Crystal	Space group	Theory	Daylight through a 10 nm film [%]	Width of hyperbolic range [eV]	Mean interband ε2 from 800 to 2500 nm
Cu3NiS4	I-42m	r²SCAN	77	0.00	29
N<sub>4</sub>OSc<sub>5</sub>	Immm, No. 71	r²SCAN	93	0.00	3.8